Within r2SCAN+rVV10, a vacuum-separated HfO2 (101) slab containing 8 cation planes and constructed from the non-centrosymmetric orthorhombic structure (space group Pca2_1) (polar axis [001], NH3-covered surfaces (3 NH3/36 Å² each)) (remark: not checked against measurements; it may have no barrier to the lower form; only metastable) is found to have a mean cation Bader charge QB in cation layer 7 from the positively polarised surface of 2.66 e and a mean cation Bader charge QB in cation layer 8 from the positively polarised surface of 2.62 e.